Crystal & Case & Method & Remark & Vacuum work function [eV] \\
\hline
ordered Zr$_{0.25}$Ti$_{0.75}$Te$_{2}$ & iodine substituting for tellurium (I$_{Te}$) (next to 3 Ti) in a sheet, substitution level 1/24 & PBEsol & doubtful & 4.80 \\
Ca2PtAs2 & (001) film, about 10 Å thick (on the ordered crystal's own axes), with Bi for the outermost As & LDA & - & 4.69 \\